Simulation summary

compound; space group; system; theory; combined contribution of all carbon atoms to the net spin magnetisation [electrons]; combined contribution of all silicon atoms to the net spin magnetisation [electrons]; combined contribution of all yttrium atoms to the net spin magnetisation [electrons]
4H-silicon carbide; P6₃mc; Y replacing Si (Y_Si), 4H polytype, charge 0, spin 1/2, on the quasi-cubic site of Si, about Cs symmetry; DD-PBE0 on HSE06 geometries; 0.88; 0.04; 0.09